First-principles data

Crystal	Space group	System	Functional	Average DOS within approximately ±0.4 eV of the Fermi level [states/eV per atom]
TiWN	I4₁md	-	optB88-vdW	0.563
Ti₃InN	Cmmm	-	DFT (r2SCAN)	0.634
Nb2Mn3Pt	P63/mmc	Pd substituting for Pt, 1 in 6	DFT-PBEsol	1.005
Zr4AlC3	P63/mmc	neutral C vacancy (site 1 of 2), 48-atom cell	hybrid DFT (HSE06)	0.235
HfNbTi2O8	Pmm2	-	hybrid DFT (HSE06)	0.249
Ag2Cu3NiSn2	Pmm2	-	HISS	0.257
TiPdAl	P6₃/mmc	-	DFT-PBEsol	0.697
RhCoZnAl	F4̄3m	neutral Zn-on-Co antisite (Zn_Co), cell size N_atoms = 32	OFR2	0.406